[binary-encounter-Bethe (BEB) theory on G0W0 levels//ωB97X-D3(BJ)] gaseous NiCpH, name: (cyclopentadienyl)hydridonickel (remark: not checked against measurements): total electron-impact ionization cross section at 10 eV = 0.266 Å², total electron-impact ionization cross section at 12 eV = 1.07 Å², total electron-impact ionization cross section at 15 eV = 2.59 Å², total electron-impact ionization cross section at 20 eV = 5.53 Å², total electron-impact ionization cross section at 30 eV = 10.0 Å², total electron-impact ionization cross section at 50 eV = 14.0 Å²